optB88-vdW run on TlAlSSe (space group R3m, #160), +2.25% biaxial strain parallel to (0001) finished: volume = 23.7 Å³ per atom
LDA+SOC run on WMoSe4 (space group P-6m2) finished: volume = 19.5 Å³ per atom
PBEsol run on LiMg2Pt (space group Fm-3m, #225), +0.5% biaxial strain parallel to (001) finished: volume = 16.2 Å³ per atom
PBEsol run on Sn2C (space group P3m1) finished: volume = 20.2 Å³ per atom
PET-OMat-S (machine-learned potential) run on InGa3N4 (space group Pm) finished: volume = 12.8 Å³ per atom
PET-OMat-S (machine-learned potential) run on Al6PAs3Sb2 (space group P3m1, #156), external pressure of 6 GPa finished: volume = 23.2 Å³ per atom
PBE+D3 run on CdZn3O4 (space group P3m1, #156) finished: volume = 13.2 Å³ per atom
PBE run on Y2InVO7 (space group Cm) finished: volume = 15.9 Å³ per atom
PBEsol run on GdB12 (gadolinium dodecaboride) (space group Fm-3m, #225), uniaxial strain ε = +1% along [110] finished: volume = 8.1 Å³ per atom
MACE-MPA-0 (machine-learned potential) run on LiZnSb (space group P4/nmm), +1% biaxial strain in the (100) plane finished: volume = 21.2 Å³ per atom
optB88-vdW run on AuAlSSe (space group Pmm2, #25) finished: volume = 22.1 Å³ per atom
BLYP run on SbGa2AlP4 (space group P-4m2) finished: volume = 25.1 Å³ per atom
PBE run on CuAu-ordered AlGaAs2 finished: volume = 23.6 Å³ per atom
PBEsol run on Cd2Zn2S3Se (space group P3m1, #156), uniaxial strain ε = +1.5% along [0001] finished: volume = 22.9 Å³ per atom
PBE run on TaNb2CN2 (space group Immm), +3% biaxial strain in the (001) plane finished: volume = 11.3 Å³ per atom
SevenNet-l3i5 (machine-learned potential) run on TiTaNbRu3 (space group Pmm2, #25), external pressure of 2 GPa finished: volume = 15.6 Å³ per atom
SevenNet-l3i5+D3(BJ) (machine-learned potential) run on GaB2Sb3 (space group Cc, #9) finished: volume = 20.9 Å³ per atom
PBE run on AgAs2 (space group Pa-3) finished: volume = 21.2 Å³ per atom
PET-MAD-S 1.6 (machine-learned potential) run on W2V2Ge3Si5 (space group Pm, #6) finished: volume = 13.6 Å³ per atom
PBE run on Cd2HgS2Se (space group P3m1, #156), -0.8% biaxial strain parallel to (0001) finished: volume = 27.2 Å³ per atom
PBE run on Li2ClI (space group R-3m, #166), -2.4% biaxial strain parallel to (10-10) finished: volume = 21.9 Å³ per atom
PBE+D3(BJ) run on WVS4 (space group P-6m2, #187), +3% biaxial strain parallel to (10-10) finished: volume = 17.8 Å³ per atom
PBE run on Cr2Au3TlPb10 (space group C2) finished: volume = 27.5 Å³ per atom
PET-MAD-S 1.6 (machine-learned potential) run on InAlN2 (space group P3m1, #156), uniaxial strain ε = +0.5% along [0001] finished: volume = 12.9 Å³ per atom
PBE run on zincblende gallium(III) antimonide finished: volume = 30.3 Å³ per atom
PBE+U run on EuCoGe (space group Pnma, #62) finished: volume = 19.0 Å³ per atom
CHGNet 0.3.0 (machine-learned potential) run on V2CN (space group P-3m1, #164), uniaxial strain ε = +1% along [0001] finished: volume = 8.8 Å³ per atom
PET-OMat-S (machine-learned potential) run on CdHgZn3Te5 (space group Cm, #8), uniaxial strain ε = +3% along [001] finished: volume = 32.4 Å³ per atom
PBE run on TiNbN2 (space group P4/mmm) finished: volume = 10.2 Å³ per atom
r2SCAN+D3(BJ) run on ScHO2 (space group P21/m, #11) finished: volume = 8.9 Å³ per atom
PET-MAD-S 1.6 (machine-learned potential) run on Hf3ZrC4 (space group Cmmm, #65) finished: volume = 12.7 Å³ per atom
PBE+D3(BJ) run on VS2 (vanadium(IV) sulfide) (space group P-3m1, #164) finished: volume = 15.9 Å³ per atom